rhombohedral GeTe (11-20) with a cubic TiN (100) overlayer
functional: r2SCAN+rVV10
remark: this method failed a lab check: work of separation
work of separation: 0.887 J/m2

hexagonal BeO (10-10)/trigonal Mg4Ta2O9 (0001) interface
functional: r2SCAN+rVV10 with HSE06 band edges
valence band lineup (BeO measured from Mg4Ta2O9): -0.764 eV
conduction band lineup (BeO measured from Mg4Ta2O9): 2.94 eV

ZnSe0.5Te0.5/ZnSe heterojunction, pseudomorphic on GaAs(001)
functional: HSE06 + spin-orbit coupling
conduction band lineup (ZnSe measured from ZnSe0.5Te0.5): -0.347 eV
valence band lineup (ZnSe0.5Te0.5 measured from ZnSe): 0.750 eV
calculated E_g(ZnSe0.5Te0.5): 1.92 eV
calculated E_g(ZnSe): 2.32 eV

rhombohedral CdCl2 (0001)/rhombohedral RbPrSe2 (0001) interface
functional: r2SCAN+rVV10 with HSE06 band edges
remark: 4f levels left out
valence band lineup (CdCl2 measured from RbPrSe2): -4.75 eV
conduction band lineup (CdCl2 measured from RbPrSe2): -2.40 eV